1. AgCuZnGeTe4 (I-4): r2SCAN+rVV10 volume 28.4 Å³/atom